| Crystal | Symmetry | Functional | Result |
|---|---|---|---|
| KGaP2O7 | P21/c | DFT-r2SCAN | hole mass (at 6° from the normal to the ab plane) 2.2 m_e; hole mass (along b) 6.1 m_e; hole mass (at 6° from a) 9.0 m_e |
| Ga2CuMgSc4 | No. 166 | DFT-r2SCAN | mean interband ε2 from 800 to 2500 nm 26 |
| ZrAs2O7 (zirconium pyroarsenate) | No. 15 | r2SCAN+SOC | r2SCAN gap with the coupling 4.74 eV |
| Ga6Rh7Zr4 | No. 229 | DFT-r2SCAN | states at the Fermi level 0.85 per eV per atom |
| Ir2HfSi2 | No. 129 | DFT-r2SCAN | states at the Fermi level per eV per atom of its element (Hf 5d) 1.06; states at the Fermi level per eV per atom of its element (Ir 5d) 0.30; states at the Fermi level per eV per atom of its element (Si 3p) 0.19 |
| V5Cr4Mn | P4/mmm | DFT-r2SCAN | resistivity times mean free path along worst axis 13.8 ×10⁻¹⁶ Ω m²; spin polarisation of current -34 % |
| PdLa4Ge2 | No. 122 | DFT-r2SCAN | states at the Fermi level per eV per atom of its element (La 5d) 1.06; states at the Fermi level per eV per atom of its element (La 4f) 0.080; states at the Fermi level per eV per atom of its element (Pd 4d) 0.11; states at the Fermi level per eV per atom of its element (Ge 4s) 0.017; states at the Fermi level per eV per atom of its element (Ge 4p) 0.22 |
| AuLa2Ge | No. 11 | DFT-r2SCAN | net spin moment (with spin-orbit coupling) 0.54 μB per formula unit |
| Sb7O5F11 | No. 5 | r2SCAN shifted to the HSE06 gap | onset of direct absorption at 1 per μm 5.18 eV; calculated onset above band gap 0.12 eV; onset of direct absorption at 10 per μm 5.37 eV; direct absorption at 589 nm 0.00 per μm; efficiency of an ideal solar cell 0.5 μm thick by direct absorption 0.0 % |
| Sr2PdAgN | P4/mmm | DFT-r2SCAN | net magnetic moment 0.00 μB per atom |
| CsPuSn2Br8 | P-1 | r2SCAN+rVV10 shifted to the HSE06 gap | refractive index at long wavelengths 1.91; electronic permittivity 3.64; refractive index at 589 nm 1.96; birefringence at long wavelengths 0.103; birefringence at 589 nm 0.119; Abbe number 24 |
| IrSF | No. 156 | r2SCAN+rVV10 shifted to the HSE06 gap | refractive index at long wavelengths 2.84; electronic permittivity 8.05; refractive index at 589 nm 3.11; birefringence at long wavelengths 0.786; birefringence at 589 nm 1.009; onset of direct absorption at 1 per μm 3.17 eV |